Computed values

* Cs_i in amorphous Si2N2O, in charge state +1, mean value across supercells: HSE06 on r2SCAN geometries (remark: not checked against measurements; a learned potential made the glass; the guest binds to a flaw of the glass in some cells; the glass settles at the lowest site, which raises the barrier; a lower path may be missing) activation barrier for moving 10 Å from the ground-state site 7.29 eV